First-principles data

## otherwise adsorbate-free Si(001)-(2×1), reaction SnH2* → SnH* + H* (decomposition of an adsorbed fragment; the group's H moves to a surface Si atom that is two bonds from its site) bridging the two atoms of one dimer (Si and Si), 2.36 nm² simulation cell
transition-state theory on r2SCAN+rVV10 results
remark: this method missed its lab check on barriers; the path was followed in a higher electronic state
log10 of the rate constant in s⁻¹ at 400 °C: 9.3
log10 of the rate constant in s⁻¹ at 600 °C: 10.1
log10 of the rate constant in s⁻¹ at 800 °C: 10.6
log10 of the rate constant in s⁻¹ at 1000 °C: 11.0

## monoclinic HfO2(-111) with hydroxyl coverages of 2.3 OH/nm² (terminal) and 2.3 OH/nm² (bridging), reaction (O)2Hf(NEtMe)2* + H2O → (O)2Hf(NEtMe)(OH)* + HNEtMe (co-reactant's ligand exchange; following O-H* + Hf(NEtMe)4 → O-Hf(NEtMe)3* + HNEtMe and then O-H* + O-Hf(NEtMe)3* → (O)2Hf(NEtMe)2* + HNEtMe; the grafted Hf is bonded to three O of the surface), 1.31 nm² simulation cell
transition-state theory on rev-vdW-DF2//r2SCAN+rVV10 results
remark: r2SCAN+rVV10 missed its lab check on barriers; the products lie above the transition state
log₁₀ of the first-order rate constant for reaction from the adsorbed state, in s⁻¹, at 100 °C: 4.9
log₁₀ of the first-order rate constant for reaction from the adsorbed state, in s⁻¹, at 200 °C: 6.6
log₁₀ of the first-order rate constant for reaction from the adsorbed state, in s⁻¹, at 300 °C: 7.7
log₁₀ of the first-order rate constant for reaction from the adsorbed state, in s⁻¹, at 400 °C: 8.5